{"compound": "Zr2N", "space_group": "#59", "method": "DFT-r2SCAN", "magnetic moment [μB/atom]": 0.00}
{"compound": "Ti4GeSi7", "space_group": "#24", "system": "interstitial boron (B_i)", "method": "DFT-r2SCAN", "remark": "sensitive to the k-mesh", "binding energy of one added B atom [eV]": -0.70}
{"compound": "Sr2FeCrAsO3(001)", "space_group": "#129", "method": "DFT-r2SCAN", "surface energy [J/m2]": 1.24}
{"compound": "Y16Bi15CrO48", "space_group": "#1", "method": "DFT-r2SCAN", "remark": "the magnetic order is undecided", "magnetic moment [μB/atom]": 0.04}